DFT results

ordered K0.5Na0.5LaBr4 (space group #10) by r2SCAN+rVV10 → computed band-gap energy 4.03 eV